Simulation summary

DFT-r2SCAN run on ScAs5 (space group P21/m) finished: mass density = 5.19 g/cm3, E_hull (compound itself excluded from the hull) = 159 meV per atom, crystal binding energy relative to isolated atoms = 3.42 eV/atom
r2SCAN+rVV10 run on Ti2ZnN (space group No. 194) finished: mass density = 5.63 g/cm3, E_hull (compound itself excluded from the hull) = 42 meV per atom, crystal binding energy relative to isolated atoms = 5.25 eV/atom, Fermi-level density of states = 0.47 per eV per atom